formula & symmetry & functional & result \\
\hline
BaInCuTe2Se & Cmc21 & PET-OMat-S (machine-learned potential) & Hill-averaged shear modulus GH 11.46 GPa; Young's modulus E in the Hill approximation 30.58 GPa; Hill-averaged Poisson ratio 0.335; polycrystalline longitudinal sound velocity 2.760 km s⁻¹; S-wave velocity of the polycrystalline material 1.376 km s⁻¹; ΘD (elastic) 148.4 K \\
Ge3Sn6C & R3m & PET-OMAD-S (machine-learned potential) & Hill-averaged shear modulus GH 20.80 GPa; Young's modulus E in the Hill approximation 55.21 GPa; elastic tensor component C11 80.05 GPa; elastic tensor component C12 37.10 GPa; elastic tensor component C13 36.31 GPa; elastic tensor component C33 101.9 GPa \\